Computed values

Crystal	Space group	Case	Functional	Calculated bandgap [eV]	experimental value
ordered In₀.₅Al₀.₅N	P3m1, trigonal	+0.75% uniaxial strain along [0001]	DSH	1.82	In0.5Al0.5N (alloy, wurtzite, P63mc): optical gap = 2.56 eV (film, sputtered on sapphire, degenerate n-type 10^20-10^21 cm-3, Burstein-Moss shifted)
Au₂SiTe₃	Cmc2₁, orthorhombic	-	rVV10	0.56	-
Hf₂ZrTi₃N₆	C2/m, monoclinic	-	HSE06	0.00	-
ScZrSi₄	F4̄3m, cubic	-	HSE06	0.00	-